DFT results

We ran r2SCAN ΔSCF on r2SCAN+rVV10 geometries on an O atom (in a molecule with no bond to the surface; bonded to H and C; accepting an H bond from O, donating an H bond to O) of intact adsorbed hexafluoroacetylacetone (enol) on α-cristobalite SiO2(101) slab with single (Q3) silanols at a coverage of 4.9 nm⁻² (coverage = 0.61/nm2) (remark: not checked against measurements) and found that its core-level O 1s binding-energy shift (relative to O bonded to H and C in gaseous Hhfac) is 0.08 eV, its initial-state part of the O 1s shift (relative to O bonded to H and C in gaseous Hhfac) is 0.85 eV and its final-state (screening) part of the O 1s shift (relative to O bonded to H and C in gaseous Hhfac) is -0.77 eV.

When a hydroxyl's O at an O vacancy holding two H (charge +2) in amorphous InGaZnO4 of low density (5.24 g/cm³) is calculated with r2SCAN ΔSCF (remark: a learned potential made the glass; without the cell's charged background, about 0.2 eV higher per unit of positive charge; some sites include a lasting rearrangement of the glass), the ΔE_B(O 1s) relative to the O average in the defect-free film (mean of 8 sites) is 1.53 eV, the O 1s binding energy minus its mean over O atoms in the defect-free film, lowest of 8 sites is 0.87 eV and the maximum ΔE_B(O 1s) over 8 sites, referenced to the mean for O in the defect-free film is 2.33 eV.